Formula	Symmetry	Case	Functional	Remark	ω_max(Γ) [cm^-1]
triclinic Bi1 Br3 Cl3 Li2 Rb1	P1, #1	biaxially strained by -0.5% in the (100) plane	DFT-PBEsol	without LO-TO splitting	284
cubic O6 Ra2 Se1 Zn1	Fm-3m, #225	-	AM05+U	without LO-TO splitting	567
monoclinic Ge3 O8 Sn1	P2/m, #10	-	DFT-r2SCAN	without LO-TO splitting	830
trigonal lithium hexafluorogermanate	P-31m, #162	-	DFT-PBEsol	without LO-TO splitting	591
hexagonal ScRh3B2 (scandium rhodium boride)	P6/mmm, #191	constrained to the YRh3B2 lattice	DFT-r2SCAN	without LO-TO splitting	582
CdZn7S5Se3	P3m1	-	PET-OMat-S (machine-learned potential)	without LO-TO splitting	324
cubic intermetallic ZrCu2Zn	Fm-3m, #225	-	DFT-HSE06	without LO-TO splitting	220
tetragonal Ag1 Cl1 Se1 Sr1	P4/nmm, #129	constrained to the SrAgTeCl lattice	DFT-r2SCAN	without LO-TO splitting	229
Cs3SeO4H	P-43m	-	r2SCAN+D4	without LO-TO splitting	844
orthorhombic intermetallic Ta5Mo	Cmmm, #65	-	PET-OMAD-S (machine-learned potential)	without LO-TO splitting	207
orthorhombic Pb2 Se1 Te1	Pmm2, #25	+2.4% [010] uniaxial strain	DFT-HSE06	without LO-TO splitting	94
tetragonal intermetallic VW2	I4/mmm, #139	+1.5% [001]/[110] shear strain	MACE-MPA-0 (machine-learned potential)	without LO-TO splitting	282
tetragonal intermetallic Ba2CaAu	P4/mmm, #123	-	DFT-PBEsol	without LO-TO splitting	110
trigonal Cr1 Se4 Te2 W2	P3m1, #156	-1.2% [0001] uniaxial strain	r2SCAN+rVV10	not the ground state; doubtful; without LO-TO splitting	348
monoclinic Ba2Ga2O5 (barium gallium oxide)	C2/m, #12	-	SevenNet-l3i5 (machine-learned potential)	without LO-TO splitting	606
cubic intermetallic TiTaWAl	F-43m, #216	-	EAM (force field)	without LO-TO splitting	270
monoclinic ScIn2AlN4 (scandium indium aluminum nitride)	P2/m, #10	-	DFT-r2SCAN	without LO-TO splitting	659
rhombohedral Cu2CrBr6 (copper chromium bromide)	R-3, #148	-	rVV10	without LO-TO splitting	251
cadmium silicon diphosphide chalcopyrite	-	+1% [100] uniaxial strain	DFT-HSE06	without LO-TO splitting	489
tetragonal Al5 As1 P4	I-4m2, #119	-1.2% [100] uniaxial strain	DFT-r2SCAN	without LO-TO splitting	485
GaHBr	Immm	-	DFT-r2SCAN	without LO-TO splitting	4402
monoclinic ZnCdGa4O8 (zinc cadmium gallium oxide)	C2/m, #12	+1.2% [001]/[010] shear strain	DFT-PBEsol	without LO-TO splitting	676
Zn4Te3Se	Amm2	-	DFT-PBEsol	without LO-TO splitting	206
hexagonal intermetallic Li5Pd	P-62m, #189	constrained to the Mg5Pd lattice	HSE03	without LO-TO splitting	367
sinoite (disilicon dinitride oxide)	-	-	DFT-r2SCAN	without LO-TO splitting	1086
tetragonal intermetallic Zr2Sn	I4/mcm, #140	-	DFT-r2SCAN	without LO-TO splitting	253
monoclinic Pd2InF8 (palladium indium fluoride)	C2/m, #12	-0.5% [010] uniaxial strain	PET-MAD-S 1.6 (machine-learned potential)	without LO-TO splitting	586
tetragonal Al2 As1 Cu1 S2	I-4m2, #119	constrained to the CuAl2AsSe2 lattice	DFT-HSE06	without LO-TO splitting	423
Ta4Mo	R-3m	+0.75% uniaxial strain along [11-20]	DFT-r2SCAN	without LO-TO splitting	210
Ta2VMoGa2	P-4m2	-	DFT-HSE06	without LO-TO splitting	312
rhombohedral RaPbSe2 (radium lead selenide)	R-3m, #166	-	DFT-PBEsol	without LO-TO splitting	138
CdMg2SeTe2	C222	-	DFT-HSE06	without LO-TO splitting	302